Calculated properties

Task: estimate the DFT-r2SCAN result for Ga<sub>2</sub>Mg<sub>3</sub>O<sub>6</sub> (space group R3m, No. 160) (at the lattice parameters of Mg<sub>3</sub>In<sub>2</sub>O<sub>6</sub>).
Answer: mean electron mass 0.28 electron masses

Q: What does DFT-HSE06 give for AlAgMgSe<sub>3</sub> (space group Cm, No. 8) ([010] axis strained uniaxially by -3%)?
A: The mean electron mass is 0.18 electron masses.

Q: What does DFT (LDA) give for GaTlF<sub>6</sub> (space group R-3, No. 148)?
A: The mean electron mass is 0.53 electron masses.

Task: estimate the DFT-PBEsol result for Sn<sub>2</sub>CsBr<sub>5</sub> (space group I4/mcm, No. 140) ([110] axis strained uniaxially by +3%) (remark: doubtful).
Answer: mean electron mass 0.40 electron masses

Task: estimate the vdW-DF result for ZrPbSi<sub>2</sub>O<sub>7</sub> (space group C2, No. 5) (at the lattice parameters of CaZrSi<sub>2</sub>O<sub>7</sub>) (remark: doubtful).
Answer: mean electron mass 1.09 electron masses

Task: estimate the OFR2 result for Rb2MoOCl5 (space group I4mm, No. 107) (biaxially strained by +1% in the (110) plane) (remark: doubtful).
Answer: mean electron mass 2.03 electron masses

Task: estimate the DFT (LDA) result for ScSrBaSbO<sub>6</sub> (space group R3, No. 146).
Answer: mean electron mass 0.60 electron masses

Q: What does rSCAN give for CdMnPbF<sub>6</sub> (space group P312, No. 149) (at the lattice parameters of PbMnZnF<sub>6</sub>)?
A: The mean electron mass is 0.62 electron masses.

Q: What does r2SCAN+D3(BJ) give for RhTeCl (space group C2/m, No. 12) (remark: doubtful)?
A: The mean electron mass is 0.47 electron masses.

Q: What does DFT-PBEsol give for SnMnAg<sub>2</sub>S<sub>4</sub> (space group I-4, No. 82)?
A: The mean electron mass is 0.16 electron masses.

Q: What does rev-vdW-DF2 give for C<sub>2</sub>ClNO (space group P-1, No. 2)?
A: The mean electron mass is 3.49 electron masses.

Experiment gives SiO2 (amorphous) an electron mass of 0.5 m_e (film, tunnelling effective mass, thermally grown thin oxide, Fowler-Nordheim tunnelling).
Task: estimate the DFT-r2SCAN result for high tridymite (SiO<sub>2</sub>) (under +2.4% shear between [1-100] and [0001]).
Answer: mean electron mass 0.60 electron masses

Task: estimate the HLE17 result for Sb<sub>2</sub>S<sub>2</sub>Se (space group R-3m, No. 166).
Answer: mean electron mass 0.24 electron masses

Task: estimate the DFT-PBEsol result for MgScAlHfO6 (space group R3).
Answer: mean electron mass 1.80 electron masses

Task: estimate the r2SCAN+rVV10 result for C<sub>6</sub>H<sub>2</sub>Cl<sub>2</sub>N<sub>2</sub>O (space group P2<sub>1</sub>2<sub>1</sub>2<sub>1</sub>, No. 19).
Answer: mean electron mass 4.40 electron masses

Task: estimate the HSE12s result for CdLi<sub>2</sub>SiTe<sub>4</sub> (space group I-42m, No. 121) (remark: doubtful).
Answer: mean electron mass 0.26 electron masses